According to DFT (LDA), a neutral vacant F site in RbSbF6 [R-3] (24-atom cell) has a net spin moment of the cell of 1 μB and a largest spin moment on one atom of 0.397 μB.
At the DFT (PBEsol) level, a neutral Mg-on-Ga antisite defect (next to 2 Ga, 6 In, 2 Lu and 2 Mg) in MgLuIn3Ga3 [P-4m2] (32-atom cell) shows a density of states within about 0.4 eV of the Fermi level of 0.427 states/eV per atom.